DFT results

Ru (P63/mmc), Mn-Mn pair (Mn on Ru's site), 96-site supercell, 4.25 Å apart, on lattice sites 4.27 Å apart, sharing 3 host neighbours, parallel moments by DFT (r2SCAN) (remark: this method missed its lab check on indium's pairs in Cu and Ag; the functionals find different magnetic states; this functional magnetizes the host in some of these cells, perhaps spuriously) -> binding energy (positive for attraction) -0.015 eV
NiSi (Pnma), pair of As atoms, each substituting for Si,, MnP structure, 96-atom host supercell by PBEsol on rescaled r2SCAN geometries (remark: not checked against measurements) -> maximum binding energy among the configurations examined (attraction positive) 0.021 eV